monoclinic In3Y4Fe2 (P2/m) by PBEsol → theoretical band gap 0.0 eV
cubic Hf3VN (Pm-3m), on the lattice of Hf3TaN by WC → theoretical band gap 0.0 eV
tetragonal Ca4Bi2O (I4/mmm), +1.5% biaxial strain in the (100) plane by HSE06 → theoretical band gap 1.4 eV
cubic MgHfPb2O6 (F-43m) by HSE06 → theoretical band gap 2.7 eV
monoclinic C3H9ClPb (P21/m), at 4 GPa by MN12-SX → theoretical band gap 5.1 eV
orthorhombic ordered YAs0.25P0.5Sb0.25 (Imma), Imma order with 46% unlike pairs by HSE06 → theoretical band gap 0.0 eV
tetragonal LiAgCrO4 (I-4), +3.6% uniaxial strain along [001], other dimensions held by evGW@r²SCAN → theoretical band gap 5.8 eV
monoclinic C6HF5O (Cc), -2% uniaxial strain along [100] by HSE06+D3(BJ) (remark: doubtful: the cell isn't fully relaxed) → theoretical band gap 4.3 eV
tetragonal ordered GaP0.4As0.2Sb0.4 (I-4m2), -3% biaxial strain in the (001) plane, other dimensions held by r²SCAN+rVV10 → theoretical band gap 0.8 eV
tetragonal NaMnAsO4 (I-4), spins up-up-down by HSE06 → theoretical band gap 3.4 eV
orthorhombic Ag5Al (Cmmm) by PBEsol → theoretical band gap 0.0 eV
C4H5BrN2O (P-1), -2% biaxial strain in the (001) plane by r²SCAN+rVV10 → theoretical band gap 4.1 eV